Computed values

Calculations on the reaction Si-Si + NH3 → Si-NH2 + H-Si of one molecule with one Si-Si bond in silicon-rich hydrogenated amorphous silicon nitride (SiN:H) with 13% H (modelled as Si52N56H16) (at one 2.34 Å bond picked as typical, with the attacked Si bonded to 3 N and 1 Si, and the leaving Si to 2 N and 2 Si at angles of 98°, 118° and 121° to the bond, with the molecule beside it, before it reacts) with r²SCAN+rVV10 (remark: the glass is a bond-switching model; other bonds change too) yield an atoms-in-molecules (AIM) charge on the Si undergoing attack of 2.12 e, a Bader charge on the leaving Si atom of 1.67 e, a partial charge (Bader) on the molecule's N of -1.40 e and a net Bader charge on the transferring H of 0.47 e.